| Crystal | Symmetry | System | Theory | Remark | Result |
|---|---|---|---|---|---|
| Hf3Ge3N8 | C2 | Si substituting for Ge (site 1 of 2), 1 in 6 | r2SCAN | - | substitution energy -1.9 eV |
| (0 1 0)-oriented Ga₂AlB₂As₅ surface | Cm | d_slab = 7.4 Å | LDA | - | electron affinity 4.5 eV |
| (0 0 1)-oriented Pd₂Ag₅ surface | C2/c | d_slab = 11.0 Å | r2SCAN | doubtful | density of states within about 0.2 eV of the Fermi level 0.287 states/eV per atom |
| (1 0 0)-oriented MnPdP surface | P4/nmm | d_slab = 5.4 Å | HSE06 | - | net magnetic moment 1.3 μB per atom |
| CsTaAsPO₈ | Cm | - | mTASK | doubtful | hole mass (harmonic mean over directions) 4.938 m_e |
| (101̄0)-oriented Mg₆PtGa₂ surface | P6̄2m | d_slab = 20.1 Å | PET-OMat-S (machine-learned potential) | - | surface energy 0.8 J/m² |
| LaCuIrGe2 | I-4m2 | Rh substituting for Ir, 1 in 5 | HSE06 | - | density of states within about 0.4 eV of the Fermi level 0.473 states/eV per atom |
| Cu₆Zn₅Ge | P2/m | neutral vacancy on the Cu sublattice (next to 4 Cu, 2 Ge and 6 Zn), 24-atom simulation cell | LDA | - | density of states within about 0.4 eV of the Fermi level 0.260 states/eV per atom |